Calculated properties

According to r²SCAN's bands fitted to HSE06's (with spin-orbit coupling), In2TlKTeSe3 (P2_1) (temperature: 600, bands: hse06, carriers: electrons, doping: 19) has a HSE06+SOC band gap of the bands used of 2.27 eV.
According to r²SCAN+U, TaW3O14N (R-3m) has a net spin moment of 0.00 μB per atom.